## InMe3 adsorbed on fluorinated wurtzite ZnO(0001), with 5.6 bridging F per nm², coverage 0.92 per nm², intact
r²SCAN+rVV10 results
remark: the slab has an unscreened polarization field; at best metastable, as a reacted form is lower in r2SCAN+rVV10; a bond of the surface opens
deformation energy of the surface: 2.01 eV
deformation energy of the adsorbate: 2.04 eV
interaction energy of the deformed adsorbate and surface: -5.65 eV
nonlocal dispersion term of the adsorption energy: -0.47 eV